compound & symmetry & system & theory & remark & result \\
\hline
Sr2BiCl2 & I4/mmm, tetragonal & - & DFT (PBEsol) & - & volume per atom 31.2 Å3/atom \\
Au2CuSi & P4/mmm & - & PBEsol+SOC & - & calculated band gap 0.00 eV \\
alpha-quartz GeO2 & P3_121, trigonal & (0001) in-plane biaxial strain of -3% & PET-OMAD-S (machine-learned potential) & - & strain energy 5.155 meV/atom; average in-plane stress (tensile positive) -2.125 GPa \\
Cd4SSe3 & R3m, rhombohedral & - & Stillinger-Weber (force field) & without LO-TO splitting & ω_max(Γ) 359 cm⁻¹ \\
Ag3BiSe4 & C2/m, monoclinic & - & rev-vdW-DF2 & - & density of states N(E) averaged over approximately EF ± 0.2 eV 0.388 states/eV per atom \\
GaAl3AsSb3 & R3m & - & TASK & - & calculated band gap 1.30 eV \\
YZr3N4 & Cmmm & - & LDA (VWN) & - & density of states N(E) averaged over approximately EF ± 0.2 eV 0.280 states/eV per atom \\
Ti2NbTa3N6 & R3, rhombohedral & - & PET-OMat-S (machine-learned potential) & - & lowest zone-centre optic mode frequency (negative when imaginary) 123.4 cm⁻¹ \\